Computed values

r2SCAN+SOC gives tetra-auricupride (CuAu) a density of states within about 0.2 eV of the Fermi energy of 0.306 states/eV per atom and a mean Fermi speed of 10.68 10⁵ m/s.

r2SCAN gives trigonal Al2Zr4CN (P-3m1) an elastic tensor component C33 of 240.1 GPa, an elastic tensor component C44 of 108.8 GPa, a Voigt-Reuss-Hill Poisson ratio ν_VRH of 0.213, a longitudinal acoustic velocity (polycrystalline average) of 7.024 km s⁻¹, a transverse elastic wave velocity in the polycrystal of 4.243 km s⁻¹ and a Debye temperature ΘD from the average sound velocity of 544.3 K.